DFT results

| Compound | Case | Theory | Remark | ΔBE(In 3d) relative to the In mean in the defect-free film [eV] |
|---|---|---|---|---|
| low-density amorphous InGaZnO4 (5.53 g/cm³) | In atom (neighbours O at 2.09, 2.10, 2.20, 2.20, 2.20 and 2.49 Å; nearest metal Ga at 3.12 Å), defect-free, quenched sample 1 | LAK ΔSCF on r2SCAN geometries | not checked against measurements; a learned potential made the glass | -0.11 |